First-principles data

ordered CoGe0.4Si0.6 (space group P4/mmm, #123)
functional: SevenNet-l3i5 (machine-learned potential)
lowest zone-center optical phonon frequency (negative if imaginary): -47.59 1/cm

WS2, sheet, +1.5% biaxial strain in its plane
functional: GGA-PBE
lowest zone-center optical phonon frequency (negative if imaginary): 283.6 1/cm

ditantalum pentoxide (space group I4/mmm, #139)
functional: GGA-PBEsol
lowest zone-center optical phonon frequency (negative if imaginary): -177.0 1/cm
mean electronic dielectric constant ε∞: 4.199
measured: Ta2O5 (phase not stated): electronic permittivity 4.8

Th2BiN2 (space group I4/mmm, #139)
functional: GGA-PBEsol
lowest zone-center optical phonon frequency (negative if imaginary): 56.29 1/cm

ordered Mg0.5Zn0.5O (space group Cmmm, #65), ε_biax = +1.6% in the (001) plane, all other strains zero
functional: GGA-PBE
lowest zone-center optical phonon frequency (negative if imaginary): 78.04 1/cm

Ga3PAs2 (space group P3m1, #156)
functional: LDA
lowest zone-center optical phonon frequency (negative if imaginary): 56.38 1/cm

BaCaFe2O6 (space group P4/mmm)
functional: SevenNet-l3i5 (machine-learned potential)
lowest zone-center optical phonon frequency (negative if imaginary): -70.62 1/cm

CdZnSSe (space group Pmm2), +1% biaxial strain in the (010) plane
functional: GGA-PBE
lowest zone-center optical phonon frequency (negative if imaginary): 61.21 1/cm

Ge3Si (space group P-3m1), -1% biaxial strain in the (11-20) plane
functional: Tersoff (force field)
lowest zone-center optical phonon frequency (negative if imaginary): 73.34 1/cm

6H-ZnS (space group P63mc), -1.5% uniaxial strain along [0001]
functional: GGA-PBE
lowest zone-center optical phonon frequency (negative if imaginary): 41.84 1/cm
mean electronic dielectric constant ε∞: 5.925
measured: unstrained ZnS (cubic, F-43m): electronic permittivity 5.13

alpha-trilithium nitride
functional: r²SCAN
lowest zone-center optical phonon frequency (negative if imaginary): -30.01 1/cm
mean electronic dielectric constant ε∞: 5.116
direction-averaged n(0): 2.262
measured: refractive index 2.12 (at 589 nm, only one index listed)

TiSiC2 (space group P3m1, #156), at a pressure of 3 GPa
functional: GGA-PBE
lowest zone-center optical phonon frequency (negative if imaginary): 91.00 1/cm
mean electronic dielectric constant ε∞: 12.59
direction-averaged n(0): 3.548

W3VGeSi7 (space group Cm, #8)
functional: PET-OMat-S (machine-learned potential)
lowest zone-center optical phonon frequency (negative if imaginary): 97.73 1/cm

AlB2-type tantalum diboride
functional: r²SCAN
lowest zone-center optical phonon frequency (negative if imaginary): 406.1 1/cm

lanthanum yttriate (space group P-3m1, #164)
functional: r²SCAN
lowest zone-center optical phonon frequency (negative if imaginary): 71.05 1/cm

Al2NP (space group R3m, #160), -0.75% uniaxial strain parallel to [0001]
functional: GGA-PBE
lowest zone-center optical phonon frequency (negative if imaginary): 151.2 1/cm

ordered AlP0.5Sb0.5 (space group R3m, #160)
functional: GGA-PBE
lowest zone-center optical phonon frequency (negative if imaginary): 74.26 1/cm

1T-niobium(IV) selenide (space group P-3m1, #164), (0001) biaxial strain, ε = -1.5%
functional: PBE+D3(BJ)
lowest zone-center optical phonon frequency (negative if imaginary): 151.9 1/cm

YGaAlN3 (space group Cm, #8), +1.5% uniaxial strain parallel to [100]
functional: GGA-PBE
lowest zone-center optical phonon frequency (negative if imaginary): 132.7 1/cm
mean electronic dielectric constant ε∞: 5.860
direction-averaged n(0): 2.421

wurtzite aluminium nitride
functional: GGA-PBE
lowest zone-center optical phonon frequency (negative if imaginary): 235.0 1/cm

disodium molybdate (space group Fd-3m, #227), -1% uniaxial strain parallel to [001]
functional: r²SCAN
lowest zone-center optical phonon frequency (negative if imaginary): 121.3 1/cm
mean electronic dielectric constant ε∞: 2.813
direction-averaged n(0): 1.677
Δn (ne − no): -0.006
measured: unstrained Na2MoO4 (Fd-3m): refractive index 1.714

ordered W0.5Mo0.5SSe, two-dimensional crystal, biaxial in-plane strain ε = +0.75%
functional: PET-OMat-S (machine-learned potential)
lowest zone-center optical phonon frequency (negative if imaginary): 111.4 1/cm

Ag2MnGeS4 (space group I-42m, #121)
functional: PET-OMat-S (machine-learned potential)
remark: not the ground state
lowest zone-center optical phonon frequency (negative if imaginary): -60.95 1/cm

Hf2Ti2CN3 (space group R3m, #160)
functional: PET-OMAD-S (machine-learned potential)
lowest zone-center optical phonon frequency (negative if imaginary): 94.43 1/cm